Cd1 Mg2 O5 Zn2 (space group Cm, #8) | GGA-PBEsol | me*: 0.21 m_0